ScCuSnS$_{3}$ (P2$_{1}$/m) / HSE06 / theoretical lowest direct band-gap energy E$_{dir}$ 2.133 eV / harmonic mean of the directional hole effective masses 0.541 m_e
GeO (P2$_{1}$3) / r²SCAN / V/N 14.4 Å³ per atom
CrRh$_{4}$ (I4/m) / AM05 / theoretical E$_{gap}$ 0.00 eV
BaBe$_{2}$As$_{2}$ (I4/mmm) / mBEEF / harmonic mean of the directional hole effective masses 0.213 m_e
CuAgHgSnSe2Te2 (C2), +1.6% biaxial strain in the (010) plane / r²SCAN / lowest zone-centre optic mode frequency (negative when imaginary) 20.19 cm-1
Pt$_{2}$AgAu$_{5}$ (I4/mmm), uniaxial strain ∥ [110]: -3% / PBEsol / lowest zone-centre optic mode frequency (negative when imaginary) 56.09 cm-1
ScIr$_{2}$Pb (Fm-3m) / PBEsol (remark: without LO-TO splitting) / highest Γ-point phonon frequency 223 cm-1
Ga$_{5}$N$_{4}$As (Imm2) / TASK / density of states within about 0.2 eV of the Fermi energy 0.030 states/eV per atom